formula & system & functional & remark & result \\
\hline
Ru(0001) whose terrace holds 4.0 F atoms per nm² & etch step *RuO2F + *F → RuO2F2(g) (the Ru is an adatom, and takes F from the terrace), lateral cell area of 1.01 nm² & RPBE//r²SCAN+rVV10 & not checked against measurements; a structure isn't fully relaxed & reaction energy (to the adsorbed product in its lowest form found) 0.57 eV; desorption energy of the gaseous product (from its lowest adsorbed form found) 2.75 eV \\
bare Mo(110) slab & reaction MoCp2H2 → C10H11Mo* + H* (by C-H scission; MoCp2H2 = bis(cyclopentadienyl)dihydridomolybdenum) at a full inhibitor layer of (dimethylamino)trimethylsilane (bound by SiMe3(NMe2) → SiC5H14N* + ½ H2; 2.0 per nm²), lateral cell area: 1.54 nm² & optB88-vdW//r²SCAN+rVV10 & not checked against measurements; the inhibitors move aside, over an unknown barrier & reaction energy (from the separated reactants to the adsorbed products) -1.83 eV \\